Computed values

cubic Y2O3 (Ia-3), Bi on Y's site, charge +1, spin 1/2, on the Y site with 6 O at a mean 2.28 Å, about S6 symmetry, nucleus: Y with 6 O at 2.28 to 2.30 Å, 5.31 Å from the atom with the most spin, mean of 6 alike by r2SCAN on HSE06 geometries (remark: this charge is never the stable one; the isotropic part lacks core polarization) → ⁸⁹Y isotropic hyperfine coupling constant -1.05 MHz, axial component b of the ⁸⁹Y hyperfine tensor (where A∥ = a + 2b) -0.07 MHz
anatase TiO2 (I41/amd), Y on Ti's site next to interstitial H, charge +1, spin 1/2, about Cs symmetry, nucleus: Y with 6 O at 2.14 to 2.34 Å, part of the defect, 2.34 Å from the atom with the most spin by HSE06 (remark: a lower, rearranged state exists; the isotropic part lacks core polarization) → ⁸⁹Y isotropic hyperfine coupling constant 4.81 MHz, axial component b of the ⁸⁹Y hyperfine tensor (where A∥ = a + 2b) -0.45 MHz